Compound	Symmetry	System	Theory	Remark	Result
HfPd<sub>8</sub>	I4/mmm, no. 139	-	PBEsol	-	density of states within about 0.2 eV of the Fermi level 0.948 states/eV per atom
TiW<sub>2</sub>Al<sub>6</sub>	C222, no. 21	at 3 GPa	LDA	-	density of states within about 0.2 eV of the Fermi level 0.794 states/eV per atom
HfTaV2O6	R3	-	BEEF-vdW	not the ground state	density of states within about 0.2 eV of the Fermi level 0.211 states/eV per atom; spin polarisation near the Fermi level -78.62 %; largest spin moment on one atom 2.362 μB
Ti<sub>3</sub>Cu<sub>2</sub>In<sub>3</sub>	P-62m, no. 189	-	r2SCAN	-	density of states within about 0.2 eV of the Fermi level 0.595 states/eV per atom; spin polarisation near the Fermi level -61.06 %; largest spin moment on one atom 0.277 μB
TaNbSi<sub>3</sub>C<sub>5</sub>	P3m1, no. 156	-1% uniaxial deformation along [1-100]	BEEF-vdW	-	density of states within about 0.2 eV of the Fermi level 0.367 states/eV per atom; energy relative to the unstrained cell 1.358 meV/atom; uniaxial stress, positive in tension -3.459 GPa
Ni<sub>3</sub>CuAl<sub>6</sub>	P3m1, no. 156	applied [1-100]–[0001] shear of +2.25%	PBEsol	-	density of states within about 0.2 eV of the Fermi level 0.235 states/eV per atom; energy relative to the unstrained cell 1.983 meV/atom; shear stress 2.047 GPa
Ce<sub>2</sub>AgAuSn<sub>2</sub>	P3m1, no. 156	-	WC	-	density of states within about 0.2 eV of the Fermi level 3.424 states/eV per atom; spin polarisation near the Fermi level 91.10 %; largest spin moment on one atom 0.788 μB
BaZrAs2	P63/mmc	-	LDA	-	density of states within about 0.2 eV of the Fermi level 0.201 states/eV per atom
Ru<sub>4</sub>RhNi	P3m1, no. 156	at 2.5 GPa	BEEF-vdW	-	density of states within about 0.2 eV of the Fermi level 1.112 states/eV per atom
A15 V<sub>3</sub>Ge	-	applied [001]–[110] shear of +2.25%	r2SCAN	-	density of states within about 0.2 eV of the Fermi level 1.394 states/eV per atom; energy relative to the unstrained cell 0.855 meV/atom; shear stress 1.092 GPa
Sb<sub>5</sub>Se<sub>2</sub>	I4/mmm, no. 139	-	HSE12	doubtful	density of states within about 0.2 eV of the Fermi level 0.478 states/eV per atom
Ni<sub>5</sub>Si	P-62m, no. 189	-	MVS	-	density of states within about 0.2 eV of the Fermi level 1.188 states/eV per atom